Q: What does PBEsol on r²SCAN geometries give for Pb on Ru's site at the coherent twin boundary on (111) in cubic Ru (space group Fm-3m) (remark: not checked against measurements; the reference site may not be converged)?
A: The segregation energy (on the site nearest the fault plane, negative if bound) is 0.541 eV and the segregation energy (on the lowest site near the fault, negative if bound) is -0.047 eV.

Task: estimate the HSE06 on r²SCAN geometries (VASP) result for Sc on Si's site at the extrinsic stacking fault on (111) in cubic Si (space group Fd-3m) (charge state -1) (remark: not checked against measurements; a lower structure may be missing).
Answer: segregation energy (on the site nearest the fault plane, negative if bound) -0.052 eV

Q: What does PBEsol on r²SCAN geometries give for Ca on In's site at the coherent twin boundary on (111) in cubic AsIn (space group F-43m) (rotational twin, defect charge q = -1) (remark: not checked against measurements)?
A: The segregation energy (on the site nearest the fault plane, negative if bound, from the side of the polar fault on which the guest's energy is lower) is -0.050 eV.

Q: What does PBEsol on r²SCAN geometries give for interstitial Na at the I2 stacking fault on (0001) in hexagonal GaN (space group P63mc) (charge state +1) (remark: not checked against measurements)?
A: The segregation energy (on the lowest site in the fault, negative if bound, from the side of the polar fault on which the guest's energy is lower) is 0.902 eV and the segregation energy (on the lowest site near the fault, negative if bound, from the side of the polar fault on which the guest's energy is lower) is 0.012 eV.